- LaBeAl [#187]: DFT (PBE) theoretical VBM–CBM gap 0.00 eV
- ZnGe2P2 [#1]: HSE06 hybrid DFT theoretical VBM–CBM gap 1.50 eV
- Cs3LuCl6 [#87]: r2SCAN meta-GGA theoretical VBM–CBM gap 5.62 eV
- CsLaZnTe3 [#63]: r2SCAN meta-GGA theoretical VBM–CBM gap 1.98 eV [expt.: band gap 2.12 eV (orthorhombic, approximate)]